Calculated properties

formula  symmetry  theory  result  experiment
CaCd2Sb2  P-3m1  hybrid DFT (HSE06)  E_f -0.56 eV atom⁻¹  -
N2O4 (dinitrogen tetraoxide)  P21/c, No. 14  r2SCAN+rVV10  calculated density 2.09 g/cm3; energy above the convex hull of competing phases -63 meV/atom; E_coh 3.73 eV atom⁻¹  N2O4 (solid, Im-3): density = 1.979 g/cm³ (78 K)
perovskite LuGaO3  -  hybrid DFT (HSE06)  computed smallest direct gap 5.74 eV  -
P4 Sr5  Cmce, No. 64  DFT (r2SCAN)  magnetization M 0.00 μB per atom  -
Cl6 Mn1 Re1  C2, No. 5  r2SCAN+U  E_f -1.16 eV atom⁻¹  -
Ba1 Ga2 Si1 Te6  P1, No. 1  r2SCAN+rVV10  computed energy band gap 1.50 eV  -
Sb1 Se1 Sm1  P4/nmm, No. 129  r2SCAN+rVV10  calculated density 7.48 g/cm3; energy above the convex hull of competing phases -68 meV/atom; electronic density of states at the Fermi level N(E_F) 0.07 per eV per atom  -
As2 Na2 Sr1  I4/mmm, No. 139  DFT (r2SCAN)  mean atomic volume 25.4 Å^3/atom  -
Cl3 Cs1 Cu2  Cmcm, No. 63  DFT (r2SCAN)  calculated density 3.93 g/cm3; energy above the convex hull of competing phases 34 meV/atom; E_coh 3.23 eV atom⁻¹  -
NaAlF4 (sodium aluminum tetrafluoride)  P2/c, No. 13  DFT (r2SCAN)  computed energy band gap 8.12 eV  -
Be3 Co1 Ru2  P63/mmc, No. 194  DFT (r2SCAN)  magnetization M 0.05 μB per atom  -
Ag1 As1 Sr1  P63/mmc, No. 194  hybrid DFT (HSE06)  computed smallest direct gap 0.43 eV  -
YCuS2  P212121  hybrid DFT (HSE06)  computed smallest direct gap 2.09 eV  -
NaSr4N2I3  P-6m2  DFT (r2SCAN)  energy above the convex hull of competing phases 30 meV/atom  -
F7 Pb1 Rb1 Th1  P21/m, No. 11  hybrid DFT (HSE06)  computed energy band gap 6.67 eV  -
As1 Cu1 Na2  Cmcm, No. 63  DD-r2SCANH with spin-orbit coupling  DD-r²SCANH direct–fundamental gap difference E_g,dir − E_g 0.12 eV  -